Computed values

At the r²SCAN level, an H atom (neighbours In at 1.94 Å (which has 5 O), In at 1.96 Å (4 O); nearest O at 2.55 and 2.65 Å) at an O vacancy holding one H (charge +1; as H on metal; the missing O was bonded to 3 In; nearest metals In at 1.9 Å, In at 2.2 Å, In at 2.8 Å, In at 3.3 Å and In at 3.6 Å) in amorphous indium gallium zinc oxide with an atomic ratio of In:Ga:Zn = 10:1:1 (remark: such values missed their lab check, which had only other elements; a learned potential made the glass) shows a quadrupole coupling C_Q of ²H of 0.053 MHz and a field-gradient asymmetry η of 0.21.
According to ωB97M-V//ωB97X-D3(BJ), the gas-phase dissociation InCl2I⁺ → InClI + Cl⁺ (remark: not checked against measurements) has a dissociation energy at 0 K of 6.99 eV.
At the HSE level, the V$_\text{Zn}$–H$_\text{i}$ center in wurtzite zinc monoxide (P6$_3$mc) (most stable geometry for each charge state) (remark: not checked against measurements) shows a relaxation volume (charge -1, Fermi level at the valence band top) of 0.1 Å³, a relaxation volume (charge -1, Fermi level at the conduction band bottom) of -2.5 Å³, a slope of the formation energy with tensile biaxial strain in the (001) plane (charge -1, Fermi level at the valence band top) of 12 meV/%, a slope of the formation energy with tensile strain under uniaxial stress along [100] (charge -1, Fermi level at the valence band top, minimum over orientations) of -4 meV/% and a slope of the formation energy with tensile strain under uniaxial stress along [100] (charge -1, Fermi level at the valence band top, maximum over orientations) of 7 meV/%.
At the transition-state theory on r2SCAN+rVV10 (no better than guessing on published processes) level, the initial uptake of HfCl4 after the inhibitor butylphosphonic acid (100 Pa; a full layer wherever it stays) on clean Cu(111) compared with amorphous Ta$_2$O$_5$ with an OH density of 4.7 nm⁻² (precursor supplied at 10 Pa) (remark: this method missed its lab check on sticking probabilities; first steps on ideal surfaces, not a film's selectivity; one patch of a glass that a learned potential made; the limits are for a further step that takes 1 s or no time; the slab has a lower form; this approach missed its lab check on selectivity; uptake on Cu(111) is rough; uptake on Ta2O5 may be too low) shows a lower limit of log10 of the uptake rate on Cu(111) over that on Ta2O5 (150 °C) of -6.5, a lower limit of log10 of the uptake rate on Cu(111) over that on Ta2O5 (250 °C) of -7.5, a lower limit of log10 of the uptake rate on Cu(111) over that on Ta2O5 (350 °C) of -8.2, a upper limit of log10 of the uptake rate on Cu(111) over that on Ta2O5 (150 °C) of 0.3, a upper limit of log10 of the uptake rate on Cu(111) over that on Ta2O5 (250 °C) of 0.5 and a upper limit of log10 of the uptake rate on Cu(111) over that on Ta2O5 (350 °C) of 0.7.
At the RPBE on r2SCAN geometries level, dissolved Cu in Re (P63/mmc) (remark: the same calculation in r2SCAN missed its lab check on differences between solutes) shows an equilibrium activation energy of diffusion by vacancies, from its most stable site of 4.70 eV.
According to r²SCAN, a Zn atom (bonded to 4 O; 2.99 Å from the defect) at interstitial H (charge -1; as H on metal; nearest metals Ga at 1.6 Å, Zn at 2.0 Å, In at 2.7 Å, Zn at 3.0 Å and Zn at 3.3 Å) in amorphous indium gallium zinc oxide with an atomic ratio of In:Ga:Zn = 4:2:3 (remark: such values missed their lab check; a learned potential made the glass; usually not the lowest form at this charge) has a quadrupole coupling C_Q of ⁶⁷Zn of -22.3 MHz and a field-gradient asymmetry η of 0.41.
At the r2SCAN+rVV10//PBE0-D3(BJ) level, the gas-phase reaction CH3N(CH3)CH2CHNCH3 → HN(CH3)2 + CH2CHNCH2 (remark: the same calculation in ωB97M-V missed its lab check on main-group barriers) shows an activation enthalpy at 298 K (one step) of 275.8 kJ/mol.
According to r²SCAN, an O atom (bonded to 1 In, 1 Ga and 2 Zn; 2.80 Å from the defect) at interstitial H (charge -1; as a hydroxyl; nearest metals Ga at 2.3 Å, Ga at 2.4 Å, Ga at 2.7 Å, Zn at 2.7 Å and Zn at 2.7 Å) in a-InGaZnO$_4$ (remark: such values missed their lab check; a learned potential made the glass; the structure isn't a minimum in HSE06; it may ionize in a larger cell; metals trap two of the electrons, and in HSE06 such forms are almost never as stable as charge +1; includes a lasting rearrangement of the glass) has a quadrupole coupling C_Q of ¹⁷O of -2.38 MHz and a field-gradient asymmetry η of 0.84.
At the transition-state theory with Eckart tunneling on PBE0-D3(BJ)//ωB97X-D3(BJ) level, AlH(CH$_3$)$_2$ + Si$_2$H$_6$ → AlH$_2$(CH$_3$) + CH$_3$SiH$_2$SiH$_3$ (gas-phase ligand exchange) (remark: not checked against measurements) shows a log10 of the rate constant in cm³ molecule⁻¹ s⁻¹ (100 °C, high-pressure limit) of -25.8, a log10 of the rate constant in cm³ molecule⁻¹ s⁻¹ (200 °C, high-pressure limit) of -23.5, a log10 of the rate constant in cm³ molecule⁻¹ s⁻¹ (300 °C, high-pressure limit) of -21.9 and a log10 of the rate constant in cm³ molecule⁻¹ s⁻¹ (400 °C, high-pressure limit) of -20.8.
At the transition-state theory on HSE06-D3(BJ)//r2SCAN+rVV10 level, the reaction O-H* + Hf(NO3)4 → O-Hf(NO3)3* + HNO3 on Cu$_2$O(100) surface bearing 5.6 bridging OH groups per nm², representing the native oxide of copper (A = 1.43 nm², P = 10 Pa) (remark: r2SCAN+rVV10 missed its lab check on sticking probabilities) shows a Arrhenius activation energy of the reaction from the adsorbed state (250 °C) of 0.45 eV, a log10 of the rate constant of the reaction from the adsorbed state in s⁻¹ (250 °C) of 8.9, a log10 of the reverse rate constant in s⁻¹ (250 °C) of 12.5 and a log10 of the reaction probability per collision (250 °C) of 0.0.
According to HSE06-D3(BJ)//r2SCAN+rVV10, the reaction AsH3(g) → AsH2* + H* (dissociative adsorption; AsH2 goes to the Si atom and H to the Ge atom) at two neighbouring rebonded atoms at a step's foot (bare Si and bare Ge) on otherwise H-covered Si(001)-2×1 with rebonded SB steps (4.73 nm² cell) (remark: r2SCAN+rVV10 missed its lab check on barriers) has an activation barrier (from the adsorbed state) of 0.07 eV, a transition-state energy (relative to the separated reactants) of -1.01 eV and a reverse barrier of 1.54 eV.
According to r2SCAN+SOC, Mg2Ni3P (R-3m) (remark: not checked against measurements) has a ballistic conductance per area (across the (0001) plane) of 1.00 ×10¹⁵ S/m², a ballistic conductance per area (across the (10-10) plane) of 0.540 ×10¹⁵ S/m², a ballistic conductance per area (across the (11-20) plane) of 0.529 ×10¹⁵ S/m², a ballistic conductance per area (across the (10-11) plane) of 0.587 ×10¹⁵ S/m² and a ballistic conductance per area (mean over all planes) of 0.715 ×10¹⁵ S/m².
According to ωB97M-V/SMD//B3LYP-D4, the first intermediate in the aqueous cleavage of the Si-O bond of Si(OH)2F-OSi(OH)3 (a cluster model of SiO2) by water (helped by H2SO4) (3 further explicit waters, etchant at 1 mol/L, its parts already together, associative path; at this point: adduct) has a Si-O Wiberg bond order (bond to the leaving group) of 0.67, an intrinsic atomic orbital charge on the central Si of 1.94 e and an intrinsic atomic orbital charge on the leaving O of -1.02 e.
According to PBE0-D3(BJ)//ωB97X-D3(BJ), gaseous P(OH) (name: hydroxophosphorus) (remark: not checked against measurements) has a vertical ionization energy of 8.76 eV, an adiabatic ionization energy of 8.54 eV, a vertical electron affinity of 0.41 eV, an adiabatic electron affinity of 0.53 eV and an anion vertical detachment energy of 0.66 eV.
According to RPBE//rev-vdW-DF2, MoHOCl2 adsorbed on Mo(110) (remark: the same calculation in rev-vdW-DF2 missed its lab check; a pose with a barely broken bond is lower; some starts fell apart, so it may be short-lived) has a formation energy (against Mo(s), HCl(g), H2O(g) and H2(g)) of -3.02 eV.
According to r2SCAN-D4//PBE0-D3(BJ), the gas-phase reaction Zr(OiPr)4 + HF → ZrF(OiPr)3 + iPrOH (remark: not checked against measurements) has a reaction enthalpy at 298 K of -51.2 kJ/mol.
According to r2SCAN+rVV10, the reaction Si-O + H2S → Si-SH + H-O of one molecule with one Si-O bond in amorphous SiO2 (at one 1.64 Å bond picked for a low transition state, with the attacked Si bonded to 4 O, and the leaving O to 2 Si at an angle of 128° to the bond) (remark: this method missed its lab check on reaction energies; a learned potential made the glass) has a free energy of reaction (each gas at 1 bar, 25 °C) of 0.82 eV, a free energy of reaction (each gas at 1 bar, 400 °C) of 1.40 eV and a free energy of reaction (each gas at 1 bar, 900 °C) of 2.13 eV.
At the DD-RSH-CAM level, interstitial Li in C (Fd-3m) shows a distance from the Li atom to its nearest neighbour, C (charge 0) of 1.61 Å.
At the r2SCAN+rVV10 level, Sn-alloyed SrTiO$_3$ perovskite with 6 Sn on the Ti sublattice per 8 formula units (single stress-free SQS cell, P21) (remark: not checked against measurements) shows a mean bond length of Sr of 2.703 Å, a shortest bond of Sr of 2.485 Å, an effective coordination number of Sr of 9.3, a largest displacement of Sr from its ideal site of 0.15 Å, a mean bond length of Sn of 2.048 Å and a shortest bond of Sn of 2.033 Å.
At the ωB97X-D3(BJ) level, the gas-phase reaction of CuI with NH$_3$ giving the oxidative-addition product CuH(NH$_2$)I shows an activation entropy at 298 K and 1 bar (from separated reactants, triplet path) of -114.4 J/(mol K) and a zero-point contribution to the activation enthalpy (from separated reactants, triplet path) of -14.5 kJ/mol.
According to r2SCAN (VASP), Ti on Al's site at the intrinsic stacking fault on (111) in Al (Fm-3m) (remark: not checked against measurements; the reference site may not be converged) has a segregation energy (on the site nearest the fault plane, negative if bound) of -0.101 eV.
According to ωB97X-D3(BJ), gaseous AlH2(iBu) (name: dihydrido(isobutyl)aluminium) has a Al-H distance (center to ligand) of 1.591 Å, a Al-C distance (center to ligand) of 1.956 Å, a smallest C-Al-H angle of 118 degrees, a largest C-Al-H angle of 124 degrees and a H-Al-H angle of 118 degrees.
According to ωB97M-V//ωB97X-D3(BJ), the electron-impact fragmentation of YCl$_2$Br gas into the cation YCl$_2$⁺ and the atomic anion Br⁻ (remark: not checked against measurements) has a thermochemical threshold energy at 0 K of 7.94 eV.
At the PBE0-D3(BJ)//ωB97X-D3(BJ) level, the electron-induced heterolytic dissociation C$_3$F$_3$ → CF$_2$C⁻ + CF⁺ in the gas phase (parent molecule: trifluoropropargyl radical) (remark: not checked against measurements) shows a thermochemical threshold energy at 0 K of 12.73 eV.
At the a collision-limit estimate on PBE0-D3(BJ) level, the gas-phase reaction AsF3 → AsF2 + F (remark: not checked against measurements) shows a log10 of an upper bound on the high-pressure rate constant in s⁻¹ (200 °C) of -34.5, a log10 of an upper bound on the high-pressure rate constant in s⁻¹ (300 °C) of -25.4 and a log10 of an upper bound on the high-pressure rate constant in s⁻¹ (400 °C) of -19.1.
At the PW6B95-D3(BJ)//ωB97X-D3(BJ) level, the gas-phase adduct of RhCl(PF3)2 with NH3 preceding oxidative addition to form RhH(NH2)Cl(PF3)2 (spin multiplicity 1) (remark: not checked against measurements) shows an enthalpy at 298 K relative to the separated reactants of -143.8 kJ/mol.
According to r2SCAN-D4//ωB97X-D3(BJ), the electron-impact fragmentation of C$_2$H$_5$I gas into the cation CH$_3$CHI⁺ and the atomic anion H⁻ (parent molecule: iodoethane) (remark: not checked against measurements) has a thermochemical threshold energy at 0 K of 10.96 eV.
At the TASK on r2SCAN geometries level, In-substituted SiGe (F-43m, Si-site dopant fraction 6.25%, dopant concentration 1.5×10²¹ cm⁻³) (ordered alloy supercell, periodic charge-neutral doping, pristine r2SCAN lattice constants, SOC not included) (remark: not checked against measurements) shows a dopant scattering potential for holes (rms matrix element times cell volume, between states 0.80 Å⁻¹ apart and 0.36 eV from the band edge) of 150 eV Å³.
According to r²SCAN, the point defect Se$_\text{As}$ in cubic boron monoarsenide (F$\bar{4}$3m) (charge state +1) has a distance from Se to B (the 4 nearest B) of 2.12 Å and a stretching force constant between Se and B (the 4 nearest B) of 4.5 eV/Å².
At the ωB97M-V//ωB97X-D3(BJ) level, the gas-phase dissociative electron attachment e⁻ + Fe(CO)4(CNMe) → Fe(CO)4⁻ + CNMe (CNMe: methyl isocyanide) (remark: not checked against measurements; the double hybrid and the other functionals disagree) shows a thermochemical threshold energy at 0 K of -0.35 eV.
According to optB88-vdW//rev-vdW-DF2, the reaction Ru(EtCp)* + O* → Ru* + cyclo[C(CH2CH3)(O)CHCHCHCH]* on Ru(10-15) (remark: the same calculation in rev-vdW-DF2 missed its lab check; the saddle is only one stage's, and another may be higher; the barrier may be far too high, as the path may not begin at the reactant's lowest pose; DFT didn't follow the whole path) has an activation barrier from the separately adsorbed reactants of 2.64 eV.
According to r2SCAN+rVV10, a 180° ferroelectric domain wall lying in the (10$\bar{1}$0) plane of wurtzite GaP (IDB* (zigzag) inversion domain wall, biaxial strain -3% normal to the polar axis) (remark: not checked against measurements; small changes of the gap are unreliable) has a calculated band gap (of a single domain, on the supercell's k-mesh) of 1.50 eV, a calculated band gap (with the walls, on the supercell's k-mesh) of 1.55 eV, a valence band edge relative to a single domain's of -0.03 eV and a conduction band edge relative to a single domain's of 0.02 eV.